Relaxed structures from a DFT study of interstitial B at the coincidence interface of Si-terminated CoSi2(111) with Ta-terminated WC-type TaN(0001)

They can include metastable forms and reference structures, such as a clean host or a free molecule. Learned potentials proposed many of the starting structures, and made any amorphous part.

A periodic cell (BCo35N36Si70Ta48), relaxed in r2SCAN with the first 45 atoms held:
190
Lattice="9.3964 3.255 0 -7.5171 6.51 0 -0.1639 0.9145 26.5371" pbc="T T T"
Si 1.687 0.742 0.128
Si -0.131 4.011 0.103
Si 3.576 4.045 0.129
Si 7.318 3.988 0.099
Si -3.946 4.058 0.101
Si -2.024 7.272 0.135
Si 1.707 7.274 0.096
N 1.868 2.199 21.622
N -0.972 2.737 21.575
N 6.531 3.838 21.599
N 3.727 4.382 21.619
N 0.939 4.903 21.608
N -1.88 5.462 21.583
N -4.708 6.033 21.604
N 5.61 6.568 21.572
N -2.832 8.194 21.626
N 2.803 7.103 21.67
N -0.011 7.632 21.677
N 1.852 9.805 21.669
Ta 0.573 3.221 23.025
Ta 5.259 4.99 23.018
Ta -3.072 6.56 23.031
Ta -2.212 3.837 23.082
Ta 8.086 4.396 23.073
Ta 2.438 5.461 23.113
Ta -0.325 5.97 23.085
Ta -5.94 7.055 23.11
Ta 4.397 7.661 23.074
Ta -1.253 8.77 23.114
Ta 3.425 2.756 23.169
Ta 1.547 8.18 23.328
Si 5.187 3.729 25.204
Si 1.699 3.808 25.207
Si 3.328 7.011 25.234
Si -0.369 7.232 25.238
Si -4.138 7.261 25.209
Si 1.672 10.322 25.232
Si -2.219 3.852 25.54
Co -0.35 2.758 25.626
Co -2.204 6.015 25.647
Co 5.301 6.028 25.629
Co -5.937 5.936 25.697
Co 1.456 6.027 25.702
Co -0.284 9.345 25.703
Co 3.421 2.764 26.134
Si -0.188 1.85 1.57
Si -5.821 5.107 1.581
Si -2.052 5.117 1.578
Si 1.69 5.118 1.585
Si 5.449 5.125 1.572
Si -0.174 8.376 1.585
Si 3.573 1.864 1.789
Co -3.937 4.033 2.341
Co -0.188 4.022 2.342
Co 7.328 4.04 2.34
Co 1.696 7.287 2.347
Co 1.659 0.756 2.374
Co 3.574 4.072 2.38
Co -2.028 7.271 2.381
Si -2.068 2.95 3.143
Si 5.461 2.959 3.148
Si -3.942 6.194 3.144
Si -0.162 6.184 3.149
Si 1.682 2.95 3.151
Si 3.575 6.231 3.152
Si 1.667 9.448 3.154
Si 1.673 0.79 4.675
Si -3.96 4.044 4.658
Si -0.204 4.041 4.659
Si 3.553 4.048 4.682
Si 7.318 4.053 4.657
Si -2.071 7.308 4.682
Si 1.678 7.302 4.665
Co -2.086 2.963 5.44
Co 1.671 2.959 5.436
Co 5.444 2.976 5.436
Co -3.955 6.222 5.425
Co -0.198 6.211 5.438
Co 3.553 6.214 5.44
Co 1.671 9.476 5.443
Si -0.211 1.883 6.211
Si 3.56 1.886 6.187
Si -2.081 5.135 6.198
Si 1.675 5.13 6.213
Si 5.433 5.141 6.228
Si -0.205 8.387 6.197
Si 3.56 8.389 6.165
Si -2.123 2.985 7.722
Si 1.648 2.973 7.717
Si 5.432 3.008 7.72
Si -0.21 6.223 7.727
Si 3.536 6.199 7.727
Si -3.941 6.258 7.704
Si 1.659 9.49 7.729
Co -0.266 1.923 8.547
Co 3.564 1.936 8.489
Co -2.088 5.146 8.511
Co 1.655 5.117 8.534
Co -0.236 8.398 8.501
Co 3.594 8.382 8.451
Co 5.415 5.156 8.571
Si -5.846 7.317 9.099
Si 1.684 7.319 9.172
Si 7.276 4.046 9.3
Si -3.957 4.057 9.305
Si -0.222 4.088 9.337
Si 3.53 4.08 9.331
Si -2.117 7.326 9.286
Si 3.495 1.926 10.737
Si -2.114 5.145 10.69
Si -0.255 8.419 10.722
Si 3.6 8.425 10.687
Si -0.286 1.927 10.784
Si 1.629 5.163 10.8
Si 5.397 5.159 10.831
Co -5.935 7.371 11.311
Co 1.754 7.384 11.417
Co -2.211 7.249 11.701
Co 7.179 3.926 11.755
Co 3.485 4.174 11.81
Co -3.81 4.06 11.882
Co -0.31 4.208 11.909
Si -2.026 2.745 12.238
Si 1.663 2.902 12.225
Si 5.238 2.94 12.159
Si -4.3 6.304 12.248
Si 3.587 6.38 12.179
Si -0.053 6.575 12.183
Si 1.733 9.551 12.22
B -1.8 5.519 12.728
Ta 5.329 4.938 14.147
Ta 3.437 2.777 14.307
Ta 8.116 4.353 14.336
Ta 2.476 5.437 14.329
Ta -5.971 7.115 14.272
Ta 1.555 8.1 14.343
Ta -1.229 8.683 14.345
Ta 0.563 3.298 14.449
Ta -2.199 3.885 14.417
Ta -3.106 6.579 14.43
Ta 4.394 7.66 14.355
Ta -0.318 5.946 14.5
N 1.873 2.214 15.805
N 6.559 3.832 15.77
N 3.754 4.377 15.752
N -4.71 6.024 15.817
N 5.61 6.552 15.796
N 2.818 7.07 15.811
N -2.815 8.196 15.838
N 1.867 9.785 15.787
N -0.973 2.731 15.864
N 0.942 4.897 15.9
N -1.9 5.471 15.905
N 0.004 7.621 15.873
Ta 5.309 4.919 17.221
Ta 3.437 2.752 17.254
Ta 0.613 3.282 17.294
Ta -2.215 3.828 17.287
Ta 8.127 4.369 17.261
Ta 2.501 5.462 17.271
Ta -0.319 6.005 17.325
Ta -3.151 6.558 17.293
Ta -5.966 7.09 17.253
Ta 4.366 7.634 17.262
Ta 1.559 8.173 17.28
Ta -1.262 8.721 17.271
N 1.872 2.201 18.72
N -0.96 2.739 18.724
N 6.557 3.836 18.706
N 3.746 4.378 18.707
N 0.937 4.919 18.737
N -1.894 5.463 18.736
N -4.721 6.009 18.718
N 5.613 6.546 18.706
N 2.803 7.094 18.734
N -0.006 7.642 18.747
N -2.833 8.188 18.726
N 1.864 9.798 18.727
Ta 5.302 4.921 20.148
Ta 3.429 2.754 20.184
Ta 0.614 3.288 20.169
Ta -2.212 3.835 20.163
Ta 8.12 4.369 20.173
Ta 2.494 5.468 20.188
Ta -0.319 6.008 20.194
Ta -3.148 6.557 20.17
Ta -5.971 7.092 20.184
Ta 4.362 7.643 20.174
Ta 1.551 8.178 20.232
Ta -1.268 8.72 20.189

A periodic cell (BCo35N36Si70Ta48), relaxed in r2SCAN with the first 45 atoms held:
190
Lattice="9.3964 3.255 0 -7.5171 6.51 0 -0.1639 0.9145 26.5371" pbc="T T T"
Si 1.687 0.742 0.128
Si -0.131 4.011 0.103
Si 3.576 4.045 0.129
Si 7.318 3.988 0.099
Si -3.946 4.058 0.101
Si -2.024 7.272 0.135
Si 1.707 7.274 0.096
N 1.868 2.199 21.622
N -0.972 2.737 21.575
N 6.531 3.838 21.599
N 3.727 4.382 21.619
N 0.939 4.903 21.608
N -1.88 5.462 21.583
N -4.708 6.033 21.604
N 5.61 6.568 21.572
N -2.832 8.194 21.626
N 2.803 7.103 21.67
N -0.011 7.632 21.677
N 1.852 9.805 21.669
Ta 0.573 3.221 23.025
Ta 5.259 4.99 23.018
Ta -3.072 6.56 23.031
Ta -2.212 3.837 23.082
Ta 8.086 4.396 23.073
Ta 2.438 5.461 23.113
Ta -0.325 5.97 23.085
Ta -5.94 7.055 23.11
Ta 4.397 7.661 23.074
Ta -1.253 8.77 23.114
Ta 3.425 2.756 23.169
Ta 1.547 8.18 23.328
Si 5.187 3.729 25.204
Si 1.699 3.808 25.207
Si 3.328 7.011 25.234
Si -0.369 7.232 25.238
Si -4.138 7.261 25.209
Si 1.672 10.322 25.232
Si -2.219 3.852 25.54
Co -0.35 2.758 25.626
Co -2.204 6.015 25.647
Co 5.301 6.028 25.629
Co -5.937 5.936 25.697
Co 1.456 6.027 25.702
Co -0.284 9.345 25.703
Co 3.421 2.764 26.134
Si -0.223 1.812 1.568
Si -2.089 5.08 1.578
Si 1.657 5.076 1.587
Si 5.416 5.086 1.574
Si -0.209 8.336 1.589
Si 3.54 8.324 1.583
Si 3.522 1.808 1.791
Co -3.98 3.987 2.343
Co -0.23 3.977 2.341
Co 7.287 3.992 2.339
Co 1.655 7.236 2.348
Co 1.61 0.706 2.379
Co 3.536 4.019 2.376
Co -2.075 7.223 2.383
Si -2.118 2.894 3.135
Si 1.633 2.897 3.145
Si 5.413 2.901 3.15
Si -3.997 6.138 3.156
Si -0.213 6.13 3.15
Si 3.527 6.172 3.152
Si 1.615 9.389 3.154
Si -4.052 3.947 4.661
Si -0.298 3.944 4.657
Si 3.475 3.948 4.681
Si 7.234 3.945 4.655
Si -5.939 7.196 4.677
Si -2.169 7.193 4.687
Si 1.592 7.196 4.667
Co -2.188 2.855 5.428
Co 1.577 2.861 5.426
Co 5.361 2.856 5.438
Co -4.069 6.108 5.445
Co -0.293 6.104 5.442
Co 3.464 6.111 5.447
Co 1.577 9.355 5.44
Si -0.313 1.766 6.177
Si 3.46 1.776 6.161
Si -2.186 5.019 6.189
Si 1.574 5.021 6.21
Si 5.331 5.016 6.223
Si -0.301 8.265 6.22
Si 3.446 8.27 6.221
Si -2.267 2.817 7.719
Si 1.483 2.841 7.706
Si 5.315 2.827 7.724
Si 3.409 6.048 7.729
Si -4.124 6.072 7.729
Si -0.356 6.074 7.734
Si 1.528 9.312 7.722
Co 3.386 1.785 8.441
Co -0.418 1.726 8.481
Co -2.247 4.97 8.495
Co 1.515 4.991 8.528
Co -0.334 8.237 8.543
Co 5.272 4.976 8.563
Co 3.384 8.184 8.564
Si -6.007 7.171 9.088
Si -2.268 7.17 9.177
Si -4.116 3.878 9.302
Si -0.377 3.88 9.275
Si 3.388 3.907 9.303
Si 7.133 3.868 9.327
Si 1.485 7.122 9.35
Si -0.423 1.659 10.735
Si 3.29 1.757 10.68
Si -2.301 4.915 10.72
Si 1.501 4.943 10.725
Si 5.251 4.932 10.824
Si 3.356 8.134 10.805
Si -0.406 8.178 10.802
Co -6.071 7.05 11.296
Co -2.42 7.172 11.421
Co -0.336 3.825 11.661
Co -4.021 3.827 11.779
Co 7.033 3.756 11.812
Co 3.297 3.978 11.833
Co 1.381 6.977 11.937
Si 1.548 2.512 12.235
Si -2.179 2.635 12.17
Si 5.07 2.745 12.17
Si -0.814 6.039 12.156
Si -4.302 6.073 12.213
Si 3.487 6.16 12.219
Si 1.545 9.352 12.244
B 0.856 5.049 12.745
Ta 5.33 4.952 14.134
Ta 3.45 2.789 14.336
Ta 8.144 4.393 14.319
Ta -5.939 7.108 14.256
Ta 4.437 7.668 14.324
Ta -1.191 8.735 14.345
Ta 0.6 3.338 14.417
Ta -2.159 3.912 14.35
Ta 2.49 5.471 14.399
Ta -3.036 6.615 14.355
Ta -0.251 6.071 14.505
Ta 1.606 8.16 14.462
N 1.885 2.229 15.803
N -0.948 2.776 15.834
N 6.59 3.867 15.759
N 3.781 4.388 15.785
N -4.669 6.042 15.78
N 5.654 6.573 15.761
N -2.791 8.223 15.815
N 1.891 9.831 15.81
N 0.957 4.933 15.899
N -1.859 5.505 15.878
N 2.854 7.107 15.865
N 0.032 7.68 15.913
Ta 5.333 4.942 17.218
Ta -5.943 7.112 17.249
Ta 3.455 2.769 17.257
Ta 0.632 3.305 17.286
Ta -2.189 3.857 17.261
Ta 8.148 4.401 17.255
Ta 2.524 5.482 17.291
Ta -0.303 6.032 17.328
Ta -3.126 6.577 17.267
Ta 4.398 7.656 17.256
Ta 1.584 8.201 17.314
Ta -1.246 8.747 17.276
N 1.885 2.216 18.719
N -0.947 2.759 18.716
N 6.572 3.856 18.704
N 3.762 4.39 18.712
N 0.947 4.932 18.738
N -1.882 5.478 18.728
N -4.7 6.025 18.709
N 5.634 6.563 18.699
N 2.822 7.109 18.745
N -2.819 8.199 18.723
N 1.88 9.821 18.733
N 0.005 7.659 18.757
Ta 5.311 4.931 20.147
Ta 3.437 2.761 20.184
Ta 0.621 3.296 20.166
Ta -2.203 3.844 20.156
Ta 8.128 4.38 20.171
Ta 2.501 5.476 20.193
Ta -0.313 6.016 20.195
Ta -3.14 6.564 20.164
Ta -5.962 7.1 20.182
Ta 4.374 7.653 20.172
Ta 1.558 8.188 20.24
Ta -1.262 8.729 20.19

A slab (BCo35N36Si70Ta48), relaxed in r2SCAN with the first 45 atoms held:
190
Lattice="9.3964 3.255 0 -7.5171 6.51 0 0 0 37.41" pbc="T T F"
N -0.974 2.744 13.722
N -3.788 3.32 13.722
N 6.529 3.841 13.749
N 0.934 4.908 13.749
N -1.882 5.469 13.722
N -4.71 6.039 13.749
N -0.03 0.044 13.817
N 4.682 1.687 13.768
N 1.865 2.205 13.768
N 3.722 4.386 13.768
N 2.799 7.108 13.817
N -0.016 7.635 13.817
Ta -1.312 1.146 15.223
Ta 0.571 3.227 15.17
Ta -2.215 3.844 15.227
Ta -5.002 4.412 15.223
Ta 5.255 4.995 15.17
Ta -0.329 5.974 15.223
Ta -3.073 6.565 15.17
Ta 1.574 0.55 15.258
Ta 6.261 2.263 15.258
Ta 3.423 2.759 15.314
Ta 2.434 5.465 15.258
Ta 1.544 8.184 15.473
Si -0.207 0.553 17.38
Si 5.188 3.728 17.352
Si 1.702 3.803 17.352
Si 3.328 7.006 17.38
Si -0.368 7.228 17.38
Si -4.138 7.257 17.352
Si -2.215 3.844 17.686
Co -0.345 2.753 17.779
Co 7.234 2.831 17.846
Co -5.937 5.933 17.846
Co -2.204 6.009 17.779
Co 1.456 6.023 17.846
Co 5.302 6.026 17.779
Co 3.423 2.759 18.279
Si 1.526 1.652 18.813
Si -0.294 4.922 18.784
Si 7.155 4.897 18.784
Si -4.108 4.968 18.784
Si 3.413 4.956 18.813
Si -2.187 8.18 18.813
Si 1.544 8.184 18.778
Ta 1.543 0.589 6.506
Ta -1.275 1.131 6.505
Ta 6.243 2.217 6.506
Ta 3.423 2.76 6.504
Ta 0.604 3.302 6.502
Ta -2.215 3.845 6.5
Ta -5.035 4.388 6.505
Ta 5.302 4.929 6.502
Ta 2.483 5.473 6.506
Ta -0.335 6.016 6.505
Ta -3.155 6.558 6.502
Ta 1.544 8.185 6.511
N -0.022 0.045 7.984
N 4.676 1.676 7.979
N 1.858 2.216 7.979
N -0.962 2.758 7.976
N -3.782 3.303 7.976
N 6.555 3.844 7.979
N 3.735 4.387 7.979
N 0.918 4.93 7.979
N -1.9 5.473 7.976
N -4.721 6.015 7.979
N 2.795 7.101 7.984
N -0.02 7.643 7.984
Ta 1.543 0.589 9.412
Ta -1.275 1.13 9.409
Ta 6.243 2.216 9.412
Ta 3.423 2.759 9.409
Ta 0.605 3.301 9.405
Ta -2.215 3.844 9.4
Ta -5.036 4.388 9.409
Ta 5.301 4.929 9.405
Ta 2.483 5.473 9.412
Ta -0.334 6.016 9.409
Ta -3.154 6.558 9.405
Ta 1.544 8.184 9.424
N -0.024 0.041 10.88
N 4.678 1.679 10.866
N 1.86 2.213 10.866
N -0.964 2.755 10.857
N -3.784 3.306 10.857
N 6.554 3.842 10.863
N 3.732 4.386 10.866
N 0.92 4.93 10.862
N -1.897 5.473 10.857
N -4.722 6.017 10.862
N 2.793 7.104 10.88
N -0.017 7.643 10.88
Ta 1.541 0.589 12.331
Ta -1.28 1.123 12.32
Ta 6.244 2.214 12.331
Ta 3.423 2.759 12.331
Ta 0.607 3.297 12.304
Ta -2.215 3.844 12.299
Ta -5.039 4.396 12.32
Ta 5.297 4.929 12.304
Ta 2.485 5.475 12.331
Ta -0.325 6.014 12.32
Ta -3.152 6.562 12.304
Ta 1.544 8.184 12.376
Si -0.342 2.753 20.253
Si 7.185 2.762 20.268
Si -5.973 6.005 20.263
Si -2.2 6.013 20.257
Si 1.537 6.023 20.267
Si 5.298 6.024 20.265
Si 3.43 2.762 20.47
Co 1.51 1.657 21.041
Co -4.086 4.94 21.035
Co -0.334 4.922 21.04
Co 7.181 4.932 21.036
Co 1.542 8.191 21.046
Co 3.417 4.969 21.074
Co -2.182 8.162 21.08
Si -2.219 3.846 21.828
Si 5.311 3.855 21.841
Si -0.312 7.083 21.836
Si 3.427 7.129 21.839
Si -0.365 0.58 21.851
Si 1.535 3.852 21.851
Si -4.091 7.093 21.85
Si 1.535 1.673 23.268
Si -4.11 4.946 23.354
Si -0.328 4.926 23.357
Si 3.417 4.914 23.379
Si 7.197 4.938 23.355
Si -2.219 8.173 23.381
Si 1.537 8.196 23.363
Co -2.244 3.872 24.121
Co 5.337 3.854 24.128
Co -0.333 7.093 24.128
Co 3.413 7.072 24.127
Co -0.289 0.617 24.181
Co 1.538 3.785 24.178
Co -4.149 7.135 24.177
Si -0.428 2.812 24.88
Si 3.509 2.811 24.885
Si 7.188 2.757 24.893
Si -5.976 5.915 24.885
Si -2.225 6.023 24.889
Si 1.541 6.004 24.894
Si 5.301 6.016 24.893
Co 1.535 1.675 25.641
Si -0.34 7.097 26.442
Si -0.44 0.538 26.47
Si -2.196 3.821 26.452
Si 5.267 3.837 26.454
Si 1.542 3.956 26.468
Si -4.007 7.042 26.467
Si 3.426 7.132 26.455
Co -0.255 2.712 27.189
Co 3.333 2.711 27.192
Co 7.129 2.746 27.209
Co -2.189 5.979 27.206
Co 5.298 6.016 27.197
Co -5.982 6.115 27.192
Co 1.553 6.062 27.211
Si -4.102 4.925 27.971
Si -0.319 4.928 27.978
Si 3.423 4.933 27.974
Si 7.171 4.934 27.971
Si -2.237 8.169 27.979
Si 1.53 8.206 27.982
Si 1.539 1.676 28.128
Si 3.401 2.743 29.496
Si 7.155 2.748 29.509
Si -0.319 2.755 29.494
Si -5.988 6.035 29.497
Si -2.202 6.002 29.508
Si 1.54 6.036 29.51
Si 5.295 6.013 29.515
B 1.538 1.675 30.343
Co -0.322 4.879 30.26
Co 3.409 4.863 30.259
Co -4.154 4.97 30.255
Co 7.238 4.956 30.256
Co -2.276 8.192 30.261
Co 1.57 8.227 30.264
Si -0.315 0.611 30.93
Si 1.542 3.812 30.931
Si -2.274 3.876 30.898
Si 5.349 3.876 30.902
Si 3.417 7.041 30.902
Si -4.133 7.112 30.931
Si -0.343 7.099 30.906

A slab (Co35N36Si70Ta48), relaxed in r2SCAN with the first 45 atoms held:
189
Lattice="9.3964 3.255 0 -7.5171 6.51 0 0 0 37.41" pbc="T T F"
N -0.974 2.744 13.722
N -3.788 3.32 13.722
N 6.529 3.841 13.749
N 0.934 4.908 13.749
N -1.882 5.469 13.722
N -4.71 6.039 13.749
N -0.03 0.044 13.817
N 4.682 1.687 13.768
N 1.865 2.205 13.768
N 3.722 4.386 13.768
N 2.799 7.108 13.817
N -0.016 7.635 13.817
Ta -1.312 1.146 15.223
Ta 0.571 3.227 15.17
Ta -2.215 3.844 15.227
Ta -5.002 4.412 15.223
Ta 5.255 4.995 15.17
Ta -0.329 5.974 15.223
Ta -3.073 6.565 15.17
Ta 1.574 0.55 15.258
Ta 6.261 2.263 15.258
Ta 3.423 2.759 15.314
Ta 2.434 5.465 15.258
Ta 1.544 8.184 15.473
Si -0.207 0.553 17.38
Si 5.188 3.728 17.352
Si 1.702 3.803 17.352
Si 3.328 7.006 17.38
Si -0.368 7.228 17.38
Si -4.138 7.257 17.352
Si -2.215 3.844 17.686
Co -0.345 2.753 17.779
Co 7.234 2.831 17.846
Co -5.937 5.933 17.846
Co -2.204 6.009 17.779
Co 1.456 6.023 17.846
Co 5.302 6.026 17.779
Co 3.423 2.759 18.279
Si 1.526 1.652 18.813
Si -0.294 4.922 18.784
Si 7.155 4.897 18.784
Si -4.108 4.968 18.784
Si 3.413 4.956 18.813
Si -2.187 8.18 18.813
Si 1.544 8.184 18.778
Ta 1.543 0.589 6.506
Ta -1.275 1.131 6.505
Ta 6.243 2.217 6.506
Ta 3.423 2.76 6.504
Ta 0.605 3.302 6.502
Ta -2.215 3.845 6.5
Ta -5.035 4.388 6.505
Ta 5.302 4.929 6.502
Ta 2.483 5.473 6.506
Ta -0.335 6.016 6.505
Ta -3.155 6.558 6.502
Ta 1.544 8.185 6.511
N -0.022 0.045 7.984
N 4.677 1.676 7.979
N 1.858 2.216 7.979
N -0.962 2.758 7.976
N -3.782 3.303 7.976
N 6.555 3.844 7.979
N 3.735 4.387 7.979
N 0.918 4.93 7.98
N -1.9 5.473 7.976
N -4.721 6.015 7.979
N 2.795 7.101 7.984
N -0.02 7.643 7.984
Ta 1.543 0.589 9.412
Ta -1.275 1.13 9.409
Ta 6.243 2.216 9.412
Ta 3.423 2.759 9.409
Ta 0.605 3.301 9.405
Ta -2.215 3.844 9.4
Ta -5.036 4.388 9.409
Ta 5.301 4.929 9.405
Ta 2.483 5.473 9.412
Ta -0.334 6.016 9.409
Ta -3.154 6.558 9.405
Ta 1.544 8.184 9.424
N -0.024 0.041 10.88
N 4.678 1.679 10.866
N 1.86 2.213 10.866
N -0.964 2.755 10.857
N -3.784 3.306 10.857
N 6.554 3.842 10.863
N 3.732 4.386 10.866
N 0.92 4.93 10.862
N -1.896 5.473 10.857
N -4.722 6.016 10.862
N 2.793 7.104 10.88
N -0.017 7.643 10.88
Ta 1.541 0.589 12.331
Ta -1.28 1.123 12.32
Ta 6.244 2.214 12.331
Ta 3.423 2.759 12.331
Ta 0.607 3.297 12.304
Ta -2.215 3.844 12.299
Ta -5.039 4.396 12.32
Ta 5.297 4.929 12.304
Ta 2.485 5.475 12.331
Ta -0.325 6.014 12.32
Ta -3.152 6.562 12.304
Ta 1.544 8.184 12.376
Si -0.342 2.753 20.253
Si 7.183 2.764 20.268
Si -5.974 6.007 20.263
Si -2.202 6.014 20.257
Si 1.536 6.024 20.267
Si 5.296 6.025 20.265
Si 3.428 2.763 20.469
Co 1.509 1.659 21.041
Co -4.088 4.941 21.036
Co -0.335 4.923 21.041
Co 7.18 4.934 21.037
Co 1.54 8.193 21.046
Co 3.415 4.97 21.074
Co -2.184 8.164 21.08
Si -2.22 3.848 21.827
Si 5.309 3.857 21.839
Si -0.313 7.085 21.833
Si 3.425 7.13 21.837
Si -0.365 0.582 21.853
Si 1.533 3.852 21.851
Si -4.093 7.095 21.852
Si 1.532 1.676 23.272
Si -4.112 4.948 23.354
Si -0.329 4.929 23.356
Si 3.416 4.917 23.378
Si 7.195 4.941 23.355
Si -2.221 8.174 23.38
Si 1.535 8.199 23.362
Co -2.246 3.875 24.122
Co 5.335 3.856 24.129
Co -0.335 7.096 24.125
Co 3.41 7.074 24.128
Co -0.288 0.622 24.184
Co 1.537 3.782 24.181
Co -4.157 7.138 24.18
Si -0.428 2.814 24.869
Si 3.504 2.812 24.874
Si 7.187 2.76 24.891
Si -5.98 5.92 24.874
Si -2.228 6.027 24.886
Si 1.537 6.006 24.89
Si 5.297 6.019 24.884
Co 1.533 1.677 25.682
Si -2.199 3.823 26.449
Si 5.265 3.836 26.449
Si -0.342 7.1 26.434
Si 3.424 7.134 26.45
Si -0.444 0.544 26.472
Si 1.545 3.958 26.468
Si -4.011 7.039 26.467
Co -0.255 2.72 27.177
Co 3.333 2.707 27.179
Co 7.125 2.747 27.207
Co -2.187 5.979 27.203
Co 5.295 6.016 27.187
Co -5.989 6.115 27.179
Co 1.551 6.067 27.206
Si -4.114 4.925 27.961
Si -0.322 4.926 27.973
Si 3.427 4.924 27.963
Si 7.175 4.945 27.961
Si -2.239 8.171 27.973
Si 1.532 8.208 27.976
Si 1.536 1.676 28.206
Si 3.4 2.739 29.497
Si -0.316 2.761 29.496
Si 7.152 2.753 29.497
Si -5.995 6.043 29.501
Si -2.207 6.002 29.495
Si 1.541 6.037 29.496
Si 5.294 6.014 29.495
Co -4.166 4.946 30.244
Co 3.433 4.866 30.248
Co 7.222 4.978 30.246
Co -0.341 4.896 30.262
Co -2.258 8.2 30.263
Co 1.563 8.206 30.264
Si -0.468 0.528 30.93
Si -2.284 3.89 30.902
Si 5.363 3.878 30.905
Si 1.544 3.988 30.932
Si -3.99 7.023 30.927
Si 3.408 7.027 30.903
Si -0.345 7.101 30.903
